First-principles data

Crystal & Case & Functional & Effective coordination number of N & Mean bond length of N [Å] \\
\hline
zb-Ga₀.₇₅Sc₀.₂₅N:Lu with Lu on 12.5% of cation sites & stress-free, one quasi-random Ga30Sc12Lu6N48 cell & r²SCAN+rVV10 & 3.9 & 2.008 \\